DFT results

When W_Ga near the a-Al₂O₃/a-InGaZnO₄ interface (z = 0.6 Å into a-InGaZnO₄ (z = 0 at interface 2), bonding neighbors: 5 O) is calculated with HSE (remark: one site in one model; one charge is only metastable; the glass itself may hold the carrier; not converged with the cell's size; includes rebonding), the vertical defect level above the valence band edge of amorphous InGaZnO₄, charge state 0 to +1 is 2.17 eV, the reorganisation energy released in charge state +1 after vertical charge transition from 0 is 1.13 eV and the offset ΔQ of the potential energy minima in the configuration coordinate diagram, +1/0 is 4.5 amu^½ Å.